DFT results

rev-vdW-DF2 run on Ti(NH2)F* + H* -> Ti(NH2)* + HF* on N/Ti-terminated TiN (100) (remark: freeing the products takes more than this barrier; a much lower path may exist; a reactant or product has no intact minimum) finished: Ti-F distance in the transition state (breaking bond) = 3.80 Å, F-H distance in the transition state (forming bond) = 0.99 Å, magnitude of the transition state's imaginary frequency (rigid slab) = 31 cm-1, net Bader charge on the adsorbate in the transition state = 0.21 e, zero-point correction to the forward barrier = 0.08 eV
rev-vdW-DF2 run on Al(CH3)2(ads) + TiF4(ads) → Al(CH3)2F(ads) + TiF3(ads) on Al-terminated γ-TiAl(110) finished: Ti-F distance in the transition state (breaking bond) = 2.70 Å, Al-F distance in the transition state (forming bond) = 2.00 Å, magnitude of the transition state's imaginary frequency (rigid slab) = 70 cm-1, net Bader charge on the adsorbate in the transition state = -2.13 e, zero-point correction to the forward barrier = -0.01 eV
rev-vdW-DF2 run on the reaction TiF4* + SiCl3* → TiF3* + SiCl3F* on Si-terminated C49-TiSi2(021) (axes a < c < b) (remark: the saddle is only one stage's, and another may be higher; DFT didn't follow the whole path) finished: Ti-F distance in the transition state (breaking bond) = 1.97 Å, F-Si distance in the transition state (forming bond) = 2.17 Å, magnitude of the transition state's imaginary frequency (rigid slab) = 110 cm-1, net Bader charge on the adsorbate in the transition state = -0.58 e, zero-point correction to the forward barrier = -0.02 eV
rev-vdW-DF2 run on F atom transfer from adsorbed TiF4 to the Al-terminated Al3Ti(110) surface, leaving TiF3* finished: Ti-F distance in the transition state (breaking bond) = 3.08 Å, magnitude of the transition state's imaginary frequency (rigid slab) = 154 cm-1, net Bader charge on the adsorbate in the transition state = -2.32 e, zero-point correction to the forward barrier = -0.04 eV